First-principles data

C15 TaV$_2$ was studied in r2SCAN meta-GGA, where its bulk modulus B$_0$ equals 208 GPa. As measured, it has a bulk modulus of 194 GPa (C15, 298 K).